First-principles data

According to DFT-r2SCAN, cubic Zr₈N₇ (#225) has a computed energy band gap of 0.00 eV.
At the DFT-r2SCAN level, the (102) tetragonal CuBe₂GaSe₄ surface (#82) shows an E_surf of 0.49 J/m^2.
At the r²SCAN+rVV10 level, the (112) orthorhombic MgRhSb surface (#62) shows an E_surf of 1.07 J/m^2.
According to r²SCAN+rVV10, monoclinic CaZn₂MnN₁₆H₃₂Cl₈ (#10) has a shear modulus μ of 14 GPa.
At the r²SCAN+rVV10 level, orthorhombic CsLu₂CuTeSe₃ (#36) shows a ρ of 6.96 g/cc, a ΔE vs. competing phases of 96 meV per atom and a cohesive energy per atom of 4.62 eV/atom.
According to DFT-HSE06, rhombohedral BiGeSe₂I (#160) has a computed energy band gap of 1.60 eV.
At the r²SCAN+rVV10 level, tetragonal LiAlSiTe₄ (#82) shows an average volume per atom of 31.4 Å³ per atom.
At the DFT-HSE06 level, BiNi2ScO6 (R3) shows an average volume per atom of 11.4 Å³ per atom.
At the r²SCAN+rVV10 level, trigonal SrBi₄Te₄ (#164) shows a compression modulus of 35 GPa.
At the DFT-r2SCAN level, monoclinic Sr₃P₂ (#12) shows a net magnetization of 0.00 μB/atom.
At the DFT-r2SCAN level, rhombohedral Sc₃Ti₁₃C₈ (#166) shows a shear modulus μ of 78 GPa and an elastic modulus (E) of 196 GPa.
According to DFT-r2SCAN, trigonal BaThCuZnSi₂ (#156) (remark: the magnetic order is undecided) has a net magnetization of 0.05 μB/atom.